Simulation summary

| compound | symmetry | system | measured | method | remark | θ<sub>D</sub>^el [K] |
|---|---|---|---|---|---|---|
| In<sub>4</sub>NPAs<sub>2</sub> | Cm | - | - | LDA | doubtful | 253.7 |
| HfPN3 | Amm2 | - | - | PBEsol | - | 459.5 |
| LaYS3 | P3m1 | - | - | PBEsol | - | 236.8 |
| SiSn | Imm2 | - | - | GFN1-xTB (tight binding) | - | 225.3 |
| MoTiSi2 | P-6m2 | - | - | PBE | - | 508.5 |
| In<sub>3</sub>GaP<sub>3</sub>Sb | Pmm2 | - | - | PBEsol | doubtful | 277.8 |
| anatase TiO2 | I41/amd | - | TiO2 (tetragonal): Debye temperature 760 K (single crystal) | Buckingham (force field) | - | 577.8 |
| hcp Sn | - | - | Sn (white, I41/amd): Debye temperature 195 K (calorimetric, low-temperature limit) | GFN1-xTB (tight binding) | - | 297.2 |
| RuSe<sub>2</sub> | Pnnm | - | - | PBE | - | 406.0 |
| SnO<sub>2</sub> | Pbca | - | SnO2 (P42/mnm): Debye temperature 570 K | PBEsol | - | 473.5 |
| Ge3Si | P-4m2 | - | - | r2SCAN | - | 418.4 |
| AlGa<sub>2</sub>Sb<sub>3</sub> | Imm2 | P = 8 GPa | - | r2SCAN | - | 281.4 |